Calculated properties

MnP-type PtSi by LDA (VWN) => DOS near E_F (about ±0.4 eV) 0.244 states/eV per atom
Sc₂C₃N₆ (space group R-3c), B at the C position, 1 of 12 replaced by SevenNet-l3i5+D3(BJ) (machine-learned potential) => substitution energy -0.20 eV
W₅Sn (space group Cmmm) by TM => calculated band gap 0.00 eV
K2BeO2 (space group P21/c), N substituting for O (next to 1 Be), 1 in 16 by HSE06 => calculated occupied-unoccupied gap 2.870 eV, M_tot per cell 1 μ_B, maximum spin magnetic moment on a single atom 0.565 μ_B
MnP-type FeAs, (001) slab, thickness t = 11.8 Å by HSEsol (remark: not the ground state; doubtful) => work function 5.05 eV
HfMoGe (space group Pnma) by r2SCAN+D3(BJ) => enthalpy of formation -0.62 eV atom⁻¹
Ag₂SnSTe₂ (space group Cmc2₁), (100) slab, thickness t = 6.6 Å by r2SCAN => calculated direct band gap 1.206 eV
Ti₄CuNiAl₆ (space group P-3m1) by MS1 (remark: doubtful: it includes the strain energy of another functional's geometry) => enthalpy of formation -0.47 eV atom⁻¹